Calculated properties

[optB88-vdW//r²SCAN+rVV10] pristine TiN(100), (ethylcyclopentadienyl)(pyrrolyl)ruthenium adsorbed on a full inhibitor layer of butanethiol (bound by BuSH → C4H9S* + ½ H2; 5.6 per nm²), less one molecule per cell,, cell footprint 1.78 nm² (remark: not checked against measurements; the reference layer relaxed to a lower form): molecular adsorption energy (negative if bound) = -0.72 eV
[r²SCAN+rVV10] Si(110) slab with one H adsorbed on each Si atom of the top layer, reaction Si-H* + MoOCl4 → Si-Cl* + MoHOCl3, cell footprint 1.25 nm²: d_TS(Si–Cl) of the bond formed in the reaction = 2.76 Å, d_TS(Mo–H) of the bond formed in the reaction = 1.90 Å, d_TS(Si–H) of the bond cleaved in the reaction = 1.63 Å, TS imaginary frequency (lower bound) = 129 cm-1
[transition-state theory on rev-vdW-DF2//r²SCAN+rVV10] amorphous Al2O3 with 7.2 OH per nm², reaction [C6H6N]* + WOCl4 → Cl* + [C6H6N]WOCl3 at a full inhibitor layer of aniline (bound by aniline + OH* → C6H6N* + H2O; 4.5 per nm²), less one molecule per cell,, 1.11 nm² cell, gas at 10 Pa (remark: not checked against measurements; from a constrained structure, not a true saddle; one patch of a glass that a learned potential made; the slab has a lower form; with estimated vibrations): lg(r_net / s⁻¹) per site, competing pathways excluded, T = 250 °C = -5.0, lg(r_net / s⁻¹) per site, competing pathways excluded, T = 400 °C = -4.1, lg(r_net / s⁻¹) per site, competing pathways excluded, T = 550 °C = -3.4
[transition-state theory on optB88-vdW//r²SCAN+rVV10] clean W(110) surface, reaction HfCpCl3 → C5H4Cl3Hf* + H* (by C-H scission; HfCpCl3 = trichloro(cyclopentadienyl)hafnium) at a full inhibitor layer of butanethiol (bound by BuSH → C4H9S* + ½ H2; 6.1 per nm²), 1.48 nm² slab cell, gas phase at 10 Pa (remark: not checked against measurements; from a constrained structure, not a true saddle; the final products' energy is unknown; the inhibitors move aside, over an unknown barrier; with estimated vibrations): lg(r_net / s⁻¹) per site, competing pathways excluded, T = 150 °C = -64.1, lg(r_net / s⁻¹) per site, competing pathways excluded, T = 250 °C = -52.2, lg(r_net / s⁻¹) per site, competing pathways excluded, T = 350 °C = -44.1
[ωB97M-V//r²SCAN+rVV10] amorphous HfO₂ with 6.7 OH/nm², reaction Hf(NMe2)4 → HfC8H24N4(H)* (in which the surface's O-H bond parts, with what it took from the surface in brackets; Hf(NMe2)4 = tetrakis(dimethylamido)hafnium) at a full inhibitor layer of CF3C2H4SH (bound by CF3C2H4SH + OH* → C3H4SF3* + H2O; 3.3 per nm²), cell footprint 1.19 nm² (remark: not checked against measurements; one patch of a glass that a learned potential made): E(adsorbed products) − E(separated reactants) = -1.65 eV
[transition-state theory on optB88-vdW//r²SCAN+rVV10] bare Cu(111), reaction [C4H11O3Si]* + Ru(tmm)(CO)3 → [C4H11O3Si]Ru(tmm)(CO)2* + CO (Ru(tmm)(CO)3 = tricarbonyl(trimethylenemethane)ruthenium) at a full inhibitor layer of butyltrihydroxysilane (bound by Si(nBu)(OH)3 → SiC4H11O3* + ½ H2; 5.4 per nm²), 1.48 nm² cell, gas at 10 Pa (remark: not checked against measurements; from a constrained structure, not a true saddle; the reference layer relaxed to a lower form; with estimated vibrations): log k (base 10, k in s⁻¹) for the surface reaction from the adsorbed state at 250 °C = -46.7
[r²SCAN+rVV10] methyl-functionalized amorphous SiO₂ (model of SiOCH) with 2.8 Si-CH₃/nm² and 1.4 OH/nm², reaction AlH3(NMe3) → AlH3* + NMe3 (AlH3(NMe3) = trihydrido(trimethylamine)aluminium) at a full inhibitor layer of (dimethylamino)trimethylsilane (bound by SiMe3(NMe2) + H* → SiC3H9* + C2H7N; 0.7 per nm²), cell footprint 1.45 nm² (remark: not checked against measurements; one patch of a glass that a learned potential made; the slab may have a lower form): E(adsorbed products) − E(separated reactants) = 0.27 eV, overall energy change of reaction from isolated reactants to isolated products = 0.63 eV
[optB88-vdW//r²SCAN+rVV10] hydroxylated wurtzite ZnO(0001), with 5.6 bridging OH per nm², reaction Ru(dmbd)(CO)3 → RuC9H10O3* (in which the surface's O-H bond parts; Ru(dmbd)(CO)3 = tricarbonyl(2,3-dimethylbutadiene)ruthenium), 1.08 nm² cell (remark: r2SCAN+rVV10 missed its lab check on barriers; a lower, reacted state exists; the polar slab has an unscreened field): surface reaction barrier starting from the adsorbed state = 0.57 eV
[optB88-vdW//r²SCAN+rVV10] non-crystalline Si₃N₄ with 4.3 surface NH₂ and 4.3 surface NH per square nanometer, reaction [C6H5O]* + MoCl5 → Cl* + [C6H5O]MoCl4 at a full inhibitor layer of phenol (bound by phenol → C6H5O* + H*; 1.7 per nm²), less one molecule per cell,, cell footprint 1.16 nm² (remark: not checked against measurements; from a constrained structure, not a true saddle; its edge-sharing tetrahedra may be unusually reactive; its electronic state is in doubt; one patch of a glass that a learned potential made; the slab has a lower form): surface reaction barrier starting from the adsorbed state = 2.29 eV
[transition-state theory on optB88-vdW//r²SCAN+rVV10] clean c-TaN(100), distorted, reaction HfCl4 → HfCl3* + Cl* at a full inhibitor layer of bis(dimethylamino)dimethylsilane (bound by SiMe2(NMe2)2 → SiC4H12N* + C2H6N*; 1.3 per nm²), 1.54 nm² slab cell, gas phase at 10 Pa (remark: not checked against measurements; its electronic state is in doubt; the ideal slab's distortion is peculiar to this cell; the product can fall back, so it assumes a further step that takes 1 s; with estimated vibrations): lg(r_net / s⁻¹) per site, competing pathways excluded, T = 150 °C = -5.0, lg(r_net / s⁻¹) per site, competing pathways excluded, T = 250 °C = -4.5, lg(r_net / s⁻¹) per site, competing pathways excluded, T = 350 °C = -5.9
[optB88-vdW//r²SCAN+rVV10] wurtzite CoO(0001) with 5.7 bridging OH per nm² (a model of cobalt's native oxide), reaction O-H* + MoO2Cl2 → O-MoO2Cl* + HCl at a full inhibitor layer of butanethiol (bound by BuSH + OH* → C4H9S* + H2O; 5.7 per nm²), less one molecule per cell,, 1.40 nm² cell (remark: not checked against measurements; this method nearly closes the oxide's gap): overall energy change of reaction from isolated reactants to isolated products = -0.37 eV
[r²SCAN+rVV10] clean Mo(110) surface, reaction C2H5* + H2 → C2H6 + H* at a full inhibitor layer of iodoethane (bound by EtI → C2H5* + I*; 2.6 per nm²), cell footprint 1.54 nm² (remark: this method missed its lab check on layers' densities and losses; a lower path may exist; the saddle may be that of another motion): surface reaction barrier starting from the adsorbed state = 0.49 eV, apparent activation energy relative to the separated reactants = 0.43 eV, largest barrier from a minimum on the path itself = 1.43 eV
[RPBE//r²SCAN+rVV10] clean Ru(0001) surface, reaction C3H8ClSi* + H2O → SiMe3Cl + OH* at a full inhibitor layer of chlorotrimethylsilane (bound by SiMe3Cl → SiC3H8Cl* + ½ H2; 2.5 per nm²), cell footprint 1.57 nm² (remark: r2SCAN+rVV10 missed its lab check on layers' densities and losses; a barrierless path may exist; a higher saddle may lie on the way; other bonds change too; some of the layer's molecules broke further as it was packed): apparent activation energy relative to the separated reactants = 0.65 eV, largest barrier from a minimum on the path itself = 0.64 eV
[HSE06-D3(BJ)//r²SCAN+rVV10] amorphous MoO₃ surface bearing 4.1 OH groups per square nanometer, a model of the native oxide on Mo metal, reaction O-H* + MoCl5 → O-MoCl4* + HCl at a full inhibitor layer of (dimethylamino)trimethylsilane (bound by SiMe3(NMe2) + H* → SiC3H9* + C2H7N; 2.7 per nm²), cell footprint 1.46 nm² (remark: not checked against measurements; a product has no bond to the surface, and might desorb; a surface atom is drawn up, over an unknown barrier; an electron may have moved between the precursor and the surface; its electronic state is in doubt; may be too low, as electrons probably enter the slab's coarsely sampled conduction band; one patch of a glass that a learned potential made): overall energy change of reaction from isolated reactants to isolated products = -0.77 eV
[transition-state theory on optB88-vdW//r²SCAN+rVV10] hydroxylated monoclinic ZrO2(-111), with 4.5 bridging OH per nm², carrying the product of O-H* + RuCpEt(CO)2 → O-RuEt(CO)2* + CpH, reaction RuEt(CO)2* + H2 → RuH(CO)2* + C2H6, 1.33 nm² cell, gas at 10 Pa (remark: not checked against measurements; a higher saddle may lie on the way; the reference surface relaxed to a lower form): lg(r_net / s⁻¹) per site, competing pathways excluded, T = 150 °C = -6.4, lg(r_net / s⁻¹) per site, competing pathways excluded, T = 250 °C = -4.8, lg(r_net / s⁻¹) per site, competing pathways excluded, T = 350 °C = -3.7, lg(r_net / s⁻¹) per site, competing pathways excluded, T = 450 °C = -2.9
[rev-vdW-DF2//r²SCAN+rVV10] clean Pt(111) surface, reaction MoO2(acac)2 → MoO2(acac)* + acac* (MoO2(acac)2 = bis(acetylacetonato)dioxomolybdenum), cell footprint 1.67 nm² (remark: not checked against measurements; a structure isn't fully relaxed; its electronic state is in doubt): E(adsorbed products) − E(separated reactants) = -1.50 eV
[transition-state theory on ωB97M-V//r²SCAN+rVV10] amorphous Ta₂O₅ with 4.7 OH/nm² after ruthenocene reacts as O-H* + RuCp2 → O-Ru(C₅H₅)* + CpH, reaction Ru(C5H5)* + H2 → RuH(C5H5)* + H* (with that H on an atom that held the fragment), 1.27 nm² slab cell, gas phase at 10 Pa (remark: not checked against measurements; a bond of the adsorbed molecule is much longer than in the gas; one patch of a glass that a learned potential made; the adsorbed and transition states count from slightly different forms of the surface; the product can fall back, so it assumes a further step that takes 1 s; the slab has a lower form): lg(r_net / s⁻¹) per site, competing pathways excluded, T = 150 °C = -11.9, lg(r_net / s⁻¹) per site, competing pathways excluded, T = 250 °C = -11.6, lg(r_net / s⁻¹) per site, competing pathways excluded, T = 350 °C = -11.4, lg(r_net / s⁻¹) per site, competing pathways excluded, T = 450 °C = -11.3